{"compound": "Hg2ZnTeSe2", "space_group": "Cmc2_1, no. 36", "system": "(1 0 0) facet", "method": "r2SCAN+rVV10", "γ_surf [J m⁻²]": 0.27}
{"compound": "NaBeP", "space_group": "P6_3/mmc, no. 194", "system": "(0001) facet", "method": "r²SCAN", "γ_surf [J m⁻²]": 0.68}
{"compound": "Mg3Se2S", "space_group": "Cc", "system": "(101) surface", "method": "r2SCAN+rVV10", "γ_surf [J m⁻²]": 0.68}
{"compound": "half-Heusler ScNiBi", "space_group": "F-43m, no. 216", "system": "(1 1 0) facet, non-spin-polarized", "method": "r²SCAN", "γ_surf [J m⁻²]": 1.28}
{"compound": "GeSb4Se4", "space_group": "P-3m1, no. 164", "system": "(10-12) facet", "method": "r2SCAN+rVV10", "γ_surf [J m⁻²]": 0.48}
{"compound": "Y4Si3", "space_group": "I-43d, no. 220", "system": "(1 0 0) facet", "method": "r²SCAN", "γ_surf [J m⁻²]": 1.29}
{"compound": "stannite Cu2ZnGeS4", "space_group": "I-42m", "system": "(112) surface", "method": "r²SCAN", "remark": "may be polar", "γ_surf [J m⁻²]": 0.59}
{"compound": "Li3RhAl4", "space_group": "I4/mmm, no. 139", "system": "(1 1 6) facet", "method": "r²SCAN", "γ_surf [J m⁻²]": 1.14}
{"compound": "Ba2LaFe3O9", "space_group": "P-3m1, no. 164", "system": "(11-20) facet", "method": "r²SCAN", "γ_surf [J m⁻²]": 1.18}
{"compound": "yttrium thiophosphate", "space_group": "I4_1/acd, no. 142", "system": "(1 0 1) facet", "method": "r²SCAN", "γ_surf [J m⁻²]": 0.26}
{"compound": "ScPt2B", "space_group": "P6222", "system": "(21-30) surface", "method": "r²SCAN", "γ_surf [J m⁻²]": 1.89}
{"compound": "FeCo6", "space_group": "R-3, no. 148", "system": "(11-20) facet", "method": "r²SCAN", "γ_surf [J m⁻²]": 2.67}
{"compound": "Al2SiTe", "space_group": "I-42d", "system": "(101) surface", "method": "r2SCAN+rVV10", "remark": "may be polar", "γ_surf [J m⁻²]": 0.94}
{"compound": "CaMn6GaGe5", "space_group": "P-6m2, no. 187", "system": "(0001) facet", "method": "r²SCAN", "γ_surf [J m⁻²]": 1.29}
{"compound": "BaO3", "space_group": "P-421m", "system": "(101) surface", "method": "r²SCAN", "γ_surf [J m⁻²]": 0.56}
{"compound": "MgMo3S4", "space_group": "P1, no. 1", "system": "(1 0 1) facet", "method": "r²SCAN", "remark": "may be polar", "γ_surf [J m⁻²]": 0.77}
{"compound": "BaLaMgRuO6", "space_group": "I-4, no. 82", "system": "(1 2 1) facet", "method": "r²SCAN", "γ_surf [J m⁻²]": 1.31}
{"compound": "SrRuO4", "space_group": "I41/a", "system": "(114) surface", "method": "r²SCAN", "remark": "perhaps lowered by a distortion", "γ_surf [J m⁻²]": 0.52}
{"compound": "Lu2FeAl3", "space_group": "R-3m, no. 166", "system": "(11-20) facet", "method": "r²SCAN", "γ_surf [J m⁻²]": 1.63}
{"compound": "Pr4CuS3", "space_group": "I4/mmm, no. 139", "system": "(1 0 0) facet", "method": "r²SCAN", "γ_surf [J m⁻²]": 0.71}
{"compound": "ZnIn2SnP4", "space_group": "I-4, no. 82", "system": "(2 1 3) facet", "method": "r²SCAN", "γ_surf [J m⁻²]": 0.89}
{"compound": "ZnAlSbTe", "space_group": "Pmm2", "system": "(010) surface", "method": "r2SCAN+rVV10", "γ_surf [J m⁻²]": 0.55}
{"compound": "NiGa2", "space_group": "I4/mmm, no. 139", "system": "(1 0 1) facet, non-spin-polarized", "method": "r2SCAN+rVV10", "γ_surf [J m⁻²]": 1.50}
{"compound": "Nb3S4", "space_group": "P6_3/m, no. 176", "system": "(10-10) facet", "method": "r²SCAN", "γ_surf [J m⁻²]": 0.80}